{"compound": "bare monoclinic HfO2(-111)", "system": "one impact of a neutral 25 eV Kr atom, incident along the normal, on a line that passes 0.80 Å from O 1.2 Å below the top and 1.59 Å from Hf 1.2 Å below the top, slab at 0 K", "method": "r2SCAN molecular dynamics", "remark": "not checked against measurements; one trajectory, not a mean", "outgoing kinetic energy of the scattered krypton projectile [eV]": 3.46, "Kr energy retention on reflection [%]": 13.8, "angle between the outgoing direction of the reflected Kr and the surface normal [deg]": 24, "change in flight direction of the Kr projectile on reflection [deg]": 156}